Simulation summary

Within r2SCAN with spin–orbit coupling, Na<sub>6</sub>FeH<sub>8</sub> (#225) is found to have a r2SCAN gap with the coupling of 0.86 eV.
KPH<sub>2</sub>S<sub>4</sub> (#23) was studied in r2SCAN with spin–orbit coupling, where its r2SCAN gap with the coupling equals 2.78 eV.
ordered BiIn<sub>0.5</sub>Ga<sub>0.5</sub>O<sub>3</sub> (#14) was studied in r2SCAN with spin–orbit coupling, where its r2SCAN gap with the coupling equals 2.82 eV.
AgMg<sub>2</sub>GaS<sub>4</sub> (#121) was studied in r2SCAN with spin–orbit coupling, where its r2SCAN gap with the coupling equals 2.60 eV.
Within r2SCAN with spin–orbit coupling, C<sub>13</sub>H<sub>16</sub>O<sub>4</sub> (#4) is found to have a r2SCAN gap with the coupling of 4.51 eV.
Ba<sub>3</sub>Sc(CO<sub>3</sub>)F<sub>7</sub> (#63) was studied in r2SCAN with spin–orbit coupling, where its r2SCAN gap with the coupling equals 5.60 eV.